When Ag2 F5 Zn1(001) (Cmcm, no. 63) (10.6 Å film) is calculated with HSE06, the work function φ is 7.52 eV.